DFT results

| Compound | Space group | System | Functional | Remark | Result | experimental value |
|---|---|---|---|---|---|---|
| AgMg2GaO4 | I-42m | - | r2SCAN | - | wavenumber of the lowest-lying optical phonon at the Brillouin zone centre (negative if imaginary) 88.45 cm^-1 | - |
| In2Ga2P3Sb | R3m | - | v2-sregTM | - | density of states within about 0.2 eV of the Fermi energy 0.025 states/eV per atom | - |
| Ag2 Ba1 S1 Si1 Te3 | Cm, monoclinic | - | PBEsol | - | bulk elastic modulus 36 GPa | - |
| SrPtGe3 | I4mm | +3.6% uniaxial strain along [001] | BEEF-vdW | - | wavenumber of the lowest-lying optical phonon at the Brillouin zone centre (negative if imaginary) 79.35 cm^-1 | - |
| Ba3CaS4 | Cmmm | - | PBEsol | - | ε(0) 16.6 | - |
| O2 Rb2 Zn1 | Ibam, orthorhombic | - | SevenNet-0 (machine-learned potential) | - | isotropic shear modulus μ (Hill approximation) 8.26 GPa; polycrystalline Young's modulus (Hill) 22.76 GPa; Poisson's ratio (Voigt–Reuss–Hill average) 0.378; isotropic aggregate VP 3.055 km/s; aggregate shear-wave velocity VS 1.355 km/s; elastic-constant Debye temperature TD 168.2 K | - |
| Ir7Al | Fm-3m | - | PBEsol | - | Poisson's ratio (Voigt–Reuss–Hill average) 0.252; isotropic aggregate VP 5.548 km/s; aggregate shear-wave velocity VS 3.194 km/s; elastic-constant Debye temperature TD 438.5 K | - |
| Al2NiSi | P63/mmc | on the lattice of Mg2NiSi | r2SCAN | - | density of states within about 0.2 eV of the Fermi energy 0.634 states/eV per atom | - |
| Bi4 O7 | P-1, triclinic | (100) plane strained biaxially by -1.5% | r2SCAN | - | distance from bismuth to the furthest atom in its first coordination sphere 2.737 Å; (100) out-of-plane strain 1.012 % | - |
| CaTaIr | P4/nmm | on the lattice of CaHfIr | HSE06 | - | calculated energy band gap 0.00 eV | - |
| ordered NbSi0.75Ge0.25S | I-42m, tetragonal | constrained to the Nb4Si3GeSe4 lattice | HSE06+D3(BJ) | - | density of states within about 0.4 eV of the Fermi energy 0.289 states/eV per atom | - |
| Al1 Ru1 Ti1 | P-62m, hexagonal | - | PBEsol | - | bulk elastic modulus 176 GPa | - |
| ordered AlSe0.5S0.5 | P2/m, monoclinic | - | BLYP+D3(BJ) | - | ε(0) 8.1 | - |
| Ge1 O8 Zr3 | C2/m, monoclinic | - | rigid-ion Morse (force field) | - | wavenumber of the lowest-lying optical phonon at the Brillouin zone centre (negative if imaginary) 168.5 cm^-1 | - |
| GaBr2I | P-1 | - | LDA | - | ΔEf -0.99 eV atom⁻¹ | - |
| RhPdZnAl | P4mm | at 12 GPa | r2SCAN | - | V/N 12.8 Å3/atom | - |
| Pt1 W2 | I4/mcm, tetragonal | - | r2SCAN | - | V/N 16.3 Å3/atom | - |
| Ba1 Bi1 Lu1 O6 Sr1 | F-43m, cubic | - | PBEsol | doubtful | hole effective mass (harmonic mean over directions) 0.877 mₑ | - |
| Ca1 Mg1 Te2 | R-3m, rhombohedral | - | LDA | - | elastic stiffness coefficient c13 32.56 GPa; elastic stiffness coefficient c33 83.01 GPa; elastic stiffness coefficient c44 32.29 GPa; Poisson's ratio (Voigt–Reuss–Hill average) 0.256; isotropic aggregate VP 4.238 km/s; aggregate shear-wave velocity VS 2.428 km/s | - |
| ordered BeZnS1.5Se0.5 | Pm, monoclinic | - | PBEsol | - | bulk elastic modulus 82 GPa | - |
| Se4 Sn3 Te2 | P-3m1, trigonal | uniaxial strain ∥ [11-20]: +1.6% | r2SCAN-L | - | density of states within about 0.2 eV of the Fermi energy 0.146 states/eV per atom | - |
| Fe4HfSi3 | P4/mmm | - | PBEsol+DMFT | - | largest lasting magnetic moment of any d shell in the paramagnetic regime 0.135 μB; instantaneous d-shell moment (maximum over sites) 1.602 μB; QP mass enhancement 1.365 | - |
| Pt1 Si1 | P4/nmm, tetragonal | - | PBEsol | - | ρph(300 K) in the ab plane 10.14 μΩ-cm; 300 K lattice-scattering resistivity along c 8.357 μΩ-cm; electron-phonon coupling strength λ 0.166; electronic MFP λe (T = 300 K) 26.17 nm | Pt1 Si1 (Pnma): resistivity 35 μΩ cm; Pt1 Si1 (phase not stated): resistivity 28 μΩ cm (single crystal, high-purity bulk) |
| BeZn4Se2Te3 | Cm | at 3 GPa | MACE-MPA-0 (machine-learned potential) | - | V/N 24.5 Å3/atom | - |